Calculated properties

Calculations on Ca2Pt2Ga3Ge (space group Cm) with r2SCAN yield a ρλ along the worst axis of 23.7 ×10⁻¹⁶ Ω m². Calculations on CaLa2Rh4Sn3 (space group P-4m2) with r2SCAN yield an elastic tensor component C11 of 118 GPa, an elastic tensor component C12 of 93.4 GPa, an elastic tensor component C13 of 87.6 GPa, an elastic tensor component C33 of 137 GPa, an elastic tensor component C44 of 0.5 GPa and an elastic tensor component C66 of 44.0 GPa. Calculations on CsMg2P3O10 (space group Pbcn) with r²SCAN shifted to the HSE06 gap yield an absorption threshold for vertical transitions at α = 1 μm⁻¹ of 7.96 eV, a theoretical absorption onset relative to the band gap of 1.12 eV, an absorption threshold for vertical transitions at α = 10 μm⁻¹ of 8.90 eV, a direct absorption coefficient at 589 nm of 0.00 per μm and a theoretical maximum power conversion efficiency of a 0.5 μm thick solar cell from direct absorption of 0.0 %. Calculations on La2Au4Zn5 (space group Fmmm) with r2SCAN yield an average volume of lanthanum atoms by Bader partitioning of 22.9 Å3, an average volume of gold atoms by Bader partitioning of 24.0 Å3 and an average volume of zinc atoms by Bader partitioning of 15.9 Å3. With r2SCAN, we obtain for LaFe2Ga2B (space group P4/mmm) a 5d-projected local density of states at the Fermi level per eV per lanthanum atom of 0.70, a 4f-projected local density of states at the Fermi level per eV per lanthanum atom of 0.040, a 3d-projected local density of states at the Fermi level per eV per iron atom of 0.40, a 4s-projected local density of states at the Fermi level per eV per gallium atom of 0.012, a 4p-projected local density of states at the Fermi level per eV per gallium atom of 0.16 and a 2p-projected local density of states at the Fermi level per eV per boron atom of 0.080. Calculations on Cs2NaCrBr6 (space group P-3m1) with r²SCAN+U+rVV10 yield an electron effective mass in the ab plane of 2.1 mₑ. Calculations on Na2Mo2O5(SeO3)2 (space group C2/c) with HSE06 yield a theoretical electronic band gap of 3.92 eV. Calculations on Ca6Co3RhO12 (space group P-1) with HSE06 yield a theoretical electronic band gap of 0.88 eV. With r2SCAN, we obtain for CsTlTcF6 (space group P42nm) (remark: Some of its fitted couplings may be false, so none of these values can be relied on) an average technetium spin moment with its induced spin polarisation included of 3 μ_B. With r²SCAN+U, we obtain for CuCoCrF6 (space group P-31c) a B/G of 4.29, a speed of longitudinal sound waves of 4.61 km s⁻¹, a shear wave velocity of 1.94 km s⁻¹, an average sound speed v_avg of 2.20 km s⁻¹, a T_Debye of 287 K and a κL,min of 0.91 W/mK. With r2SCAN, we obtain for La2AuO4 (space group I4/mmm) a lightness (L*) of 36, an a* of 32, a colour coordinate b* of -9 and a chroma C* of 33. Calculations on CsNaThO3 (space group P21/m) with r2SCAN yield a density of states effective mass for electrons of 0.59 mₑ, a CB effective density of states at 300 K of 1.1e+19 cm^-3, an energy separation between the two lowest conduction bands of 0.70 eV, an effective mass of a hole (m*h) of 5.6 mₑ, a valence-band density-of-states effective mass of 6.8 mₑ and an effective density of states for holes at T = 300 K of 4.5e+20 cm^-3. Calculations on ordered Ta0.2Nb0.8C (space group Immm) with r2SCAN yield a real relative permittivity (n² − k²) at 633 nm of -3.5 and an imaginary part of the dielectric constant at a wavelength of 633 nm of 9.7. Calculations on half-Heusler LiInSn with r2SCAN yield an occupation n_5p per Sn atom of 2.8 and an occupied Sn 5p band center relative to the Fermi level of -3.09 eV. Calculations on Sr2Pt4CuAl3 (space group P-4m2) with r2SCAN yield an imaginary part of the interband dielectric function at 3 eV of 7.8 and an imaginary part of the interband dielectric function at 5 eV of 4.3. Calculations on the 121Sb Mössbauer spectrum of CsSb2F11 (space group P21/c) with r2SCAN yield an average Mössbauer isomer shift (IS) referenced to InSb of 9.67 mm/s.